Simulation summary

van der Waals stack of two oppositely oriented HfS2 monolayers in the AbC AcB arrangement, site order bottom to top, uppercase = anion, symmetric double-gate doping, Tel = 300 K, fixed ions, ΔV = V_vac(top) − V_vac(bottom), each extrapolated to the midplane of the outermost atoms | DFT (LDA) (remark: the same calculation in r2SCAN+rVV10 missed its lab check) | potential step at a hole density of 3×10¹³ cm⁻²: 35.2 mV | potential step at a hole density of 1×10¹³ cm⁻²: 45.8 mV | potential step at a hole density of 0.3×10¹³ cm⁻²: 59.3 mV | electrostatic potential jump in the absence of free carriers: 70.2 mV | potential step at an electron density of 0.3×10¹³ cm⁻²: 53.9 mV | potential step at an electron density of 1×10¹³ cm⁻²: 33.7 mV
3-layer MoSe2 with AbA BcB AbA stacking, site order bottom to top, uppercase = anion, symmetric double-gate doping, Tel = 300 K, fixed ions, ΔV = V_vac(top) − V_vac(bottom), each extrapolated to the midplane of the outermost atoms | rev-vdW-DF2 (remark: the same calculation in r2SCAN+rVV10 missed its lab check) | potential step at a hole density of 3×10¹³ cm⁻²: 0.0 mV | potential step at a hole density of 1×10¹³ cm⁻²: 0.0 mV | potential step at a hole density of 0.3×10¹³ cm⁻²: 0.0 mV | electrostatic potential jump in the absence of free carriers: 0.0 mV | potential step at an electron density of 0.3×10¹³ cm⁻²: 0.0 mV | potential step at an electron density of 1×10¹³ cm⁻²: 0.0 mV
parallel bilayer InSe with AbbA BccB stacking, site order bottom to top, uppercase = anion, symmetric double-gate doping, Tel = 300 K, fixed ions, ΔV = V_vac(top) − V_vac(bottom), each extrapolated to the midplane of the outermost atoms | rev-vdW-DF2 (remark: the same calculation in r2SCAN+rVV10 missed its lab check) | potential step at a hole density of 3×10¹³ cm⁻²: -9.0 mV | potential step at a hole density of 1×10¹³ cm⁻²: -9.3 mV | potential step at a hole density of 0.3×10¹³ cm⁻²: -9.5 mV | electrostatic potential jump in the absence of free carriers: -9.6 mV | potential step at an electron density of 0.3×10¹³ cm⁻²: -10.8 mV | potential step at an electron density of 1×10¹³ cm⁻²: -13.2 mV
bilayer WSi2N4 in the parallel AbBcBbA BcCaCcB configuration, site order bottom to top, uppercase = anion, symmetric double-gate doping, Tel = 300 K, fixed ions, ΔV = V_vac(top) − V_vac(bottom), each extrapolated to the midplane of the outermost atoms | DFT (LDA) (remark: the same calculation in r2SCAN+rVV10 missed its lab check) | potential step at a hole density of 3×10¹³ cm⁻²: 15.0 mV | potential step at a hole density of 1×10¹³ cm⁻²: 42.4 mV | potential step at a hole density of 0.3×10¹³ cm⁻²: 93.2 mV | electrostatic potential jump in the absence of free carriers: 138.8 mV | potential step at an electron density of 0.3×10¹³ cm⁻²: 83.9 mV | potential step at an electron density of 1×10¹³ cm⁻²: 26.7 mV
van der Waals stack of two oppositely oriented HfSe2 monolayers in the AbC AcB arrangement, site order bottom to top, uppercase = anion, symmetric double-gate doping, Tel = 300 K, fixed ions, ΔV = V_vac(top) − V_vac(bottom), each extrapolated to the midplane of the outermost atoms | r2SCAN+rVV10 (remark: this method missed its lab check) | potential step at a hole density of 3×10¹³ cm⁻²: 27.2 mV | potential step at a hole density of 1×10¹³ cm⁻²: 34.7 mV | potential step at a hole density of 0.3×10¹³ cm⁻²: 47.1 mV | electrostatic potential jump in the absence of free carriers: 59.9 mV | potential step at an electron density of 0.3×10¹³ cm⁻²: 41.1 mV | potential step at an electron density of 1×10¹³ cm⁻²: 23.5 mV
4-layer MoS2 with AbA BcB AbA BcB stacking, site order bottom to top, uppercase = anion, symmetric double-gate doping, Tel = 300 K, fixed ions, ΔV = V_vac(top) − V_vac(bottom), each extrapolated to the midplane of the outermost atoms | DFT (LDA) (remark: the same calculation in r2SCAN+rVV10 missed its lab check) | potential step at a hole density of 3×10¹³ cm⁻²: -89.3 mV | potential step at a hole density of 1×10¹³ cm⁻²: -91.9 mV | potential step at a hole density of 0.3×10¹³ cm⁻²: -87.8 mV | electrostatic potential jump in the absence of free carriers: -84.9 mV | potential step at an electron density of 0.3×10¹³ cm⁻²: -85.3 mV | potential step at an electron density of 1×10¹³ cm⁻²: -82.3 mV
a 4-layer stack of BN in Ab Bc Ca Ab stacking, sites lettered from the bottom, anions in capitals, doped by two symmetric gates, carriers at 300 K, atoms held fixed, steps are vacuum above minus below, each extrapolated to the plane midway between the outermost atoms | rev-vdW-DF2 (remark: the same calculation in r2SCAN+rVV10 missed its lab check) | potential step at a hole density of 3×10¹³ cm⁻²: 21.1 mV | potential step at a hole density of 1×10¹³ cm⁻²: 145.7 mV | potential step at a hole density of 0.3×10¹³ cm⁻²: 325.7 mV | electrostatic potential jump in the absence of free carriers: 415.6 mV
monolayer MoSe2 on monolayer WSe2 in the antiparallel AbA BaB configuration, sites lettered from the bottom, anions in capitals, strained to a common lattice, doped by two symmetric gates, carriers at 300 K, atoms held fixed, steps are vacuum above minus below, each extrapolated to the plane midway between the outermost atoms | rev-vdW-DF2 with spin-orbit coupling (remark: the same calculation in r2SCAN+rVV10 missed its lab check) | potential step at a hole density of 3×10¹³ cm⁻²: -176.2 mV | potential step at a hole density of 1×10¹³ cm⁻²: -107.7 mV | potential step at a hole density of 0.3×10¹³ cm⁻²: -62.0 mV | electrostatic potential jump in the absence of free carriers: -40.3 mV | potential step at an electron density of 0.3×10¹³ cm⁻²: -46.5 mV | potential step at an electron density of 1×10¹³ cm⁻²: -59.8 mV
an antiparallel bilayer of SnSe2 in AbC AcB stacking, sites lettered from the bottom, anions in capitals, doped by two symmetric gates, carriers at 300 K, atoms held fixed, steps are vacuum above minus below, each extrapolated to the plane midway between the outermost atoms | rev-vdW-DF2 with spin-orbit coupling (remark: the same calculation in r2SCAN+rVV10 missed its lab check) | potential step at a hole density of 3×10¹³ cm⁻²: 14.3 mV | potential step at a hole density of 1×10¹³ cm⁻²: 24.0 mV | potential step at a hole density of 0.3×10¹³ cm⁻²: 29.9 mV | electrostatic potential jump in the absence of free carriers: 33.1 mV | potential step at an electron density of 0.3×10¹³ cm⁻²: 28.2 mV | potential step at an electron density of 1×10¹³ cm⁻²: 17.6 mV
bilayer van der Waals heterostructure of WS2 on MoS2 with parallel alignment and AbA BcB stacking order, sites lettered from the bottom, anions in capitals, strained to a common lattice, doped by two symmetric gates, carriers at 300 K, atoms held fixed, steps are vacuum above minus below, each extrapolated to the plane midway between the outermost atoms | DFT (LDA) (remark: the same calculation in r2SCAN+rVV10 missed its lab check) | potential step at a hole density of 3×10¹³ cm⁻²: -2.2 mV | potential step at a hole density of 1×10¹³ cm⁻²: -26.3 mV | potential step at a hole density of 0.3×10¹³ cm⁻²: -35.7 mV | electrostatic potential jump in the absence of free carriers: -39.9 mV | potential step at an electron density of 0.3×10¹³ cm⁻²: -24.9 mV | potential step at an electron density of 1×10¹³ cm⁻²: 6.7 mV
bilayer MoSSe with the Se–Se interface (S–Mo–Se/Se–Mo–S) and AbA BcB stacking, site order bottom to top, uppercase = anion, symmetric double-gate doping, Tel = 300 K, fixed ions, ΔV = V_vac(top) − V_vac(bottom), each extrapolated to the midplane of the outermost atoms | rev-vdW-DF2 (remark: the same calculation in r2SCAN+rVV10 missed its lab check) | potential step at a hole density of 3×10¹³ cm⁻²: -20.3 mV | potential step at a hole density of 1×10¹³ cm⁻²: -31.4 mV | potential step at a hole density of 0.3×10¹³ cm⁻²: -37.2 mV | electrostatic potential jump in the absence of free carriers: -40.1 mV | potential step at an electron density of 0.3×10¹³ cm⁻²: -37.3 mV | potential step at an electron density of 1×10¹³ cm⁻²: -31.3 mV
4-layer WSe2 slab with stacking order AbA BcB CaC AbA, site order bottom to top, uppercase = anion, symmetric double-gate doping, Tel = 300 K, fixed ions, ΔV = V_vac(top) − V_vac(bottom), each extrapolated to the midplane of the outermost atoms | rev-vdW-DF2 with spin-orbit coupling (remark: the same calculation in r2SCAN+rVV10 missed its lab check) | potential step at a hole density of 3×10¹³ cm⁻²: -22.1 mV | potential step at a hole density of 1×10¹³ cm⁻²: -62.3 mV | potential step at a hole density of 0.3×10¹³ cm⁻²: -119.0 mV | electrostatic potential jump in the absence of free carriers: -159.3 mV | potential step at an electron density of 0.3×10¹³ cm⁻²: -137.6 mV | potential step at an electron density of 1×10¹³ cm⁻²: -95.8 mV